DFT results

We ran hybrid DFT (HSE06) on ordered CdSe₀.₂₅S₀.₇₅ in Amm2 and found that its mixing energy relative to CdSe and CdS in the P42/mnm structure is 4.678 meV per atom.